DFT-r2SCAN predicts that the (10-10) surface of Pd2NiTe6 (P-31m) (6.0 Å film) has an electron work function of 4.93 eV.
PET-OMat-S+D3(BJ) (machine-learned potential) predicts that Ga4Se3S (Pmc21) has a bulk modulus K of 30 GPa.